Simulation summary

Compound, System, Method, Remark, Energy of reaction with all species adsorbed separately [eV]
HCOOH(a) → CHOH(a) + O(a) on Rh(111) precovered with 1.3 hexafluoroacetylacetonato ligands/nm², "1.57 nm² cell, hfac: hexafluoroacetylacetonate", RPBE//rev-vdW-DF2, not checked against measurements, 0.55
"loss of one H atom from adsorbed CH3CH2OH to the Ir(111) surface, leaving CH3CH2O* and H*, at a CO precoverage of 7.8 per nm²", 1.03 nm² cell, rev-vdW-DF2, "not checked against measurements; the layer rearranges into a higher form than its reference, and a lower one may exist", 0.19
reaction Al(C2H5)(EtCp)* → Al(EtCp)* + C2H5* on Al/Ru-terminated RuAl(110), -, r2SCAN+rVV10//rev-vdW-DF2, "this method puts whole depositions too far uphill; an adsorbate's ring lies on the surface, and has nearly left its metal; the slab's lower magnetic state isn't used", -0.20